First-principles data

Compound, Symmetry, Functional, θD^el [K]
Ca4As2HBr, R-3m, DFT-PBEsol, 263.9